{"compound": "hexagonal LaB4C4", "space_group": "P-6m2", "method": "MS2", "remark": "doubtful: the cell and its end members may not have kept one structure", "energy of mixing from LaC8 and LaB8 in the P6/mmm structure [meV/atom]": -383.9}